Formula  Space group  Functional  Result
LaMgAsI2  P2/m  r²SCAN+rVV10  conduction-band effective mass 0.72 m_e
NaTaS2  P63mc  r2SCAN  density ρ 6.27 g/cm³; cohesive energy of the solid 5.09 eV atom⁻¹
Sn2O(SO4)  C2/m  r2SCAN  formation energy -1.41 eV atom⁻¹
Tl3OBr  Pmma  HSE06  calculated VBM–CBM gap 1.04 eV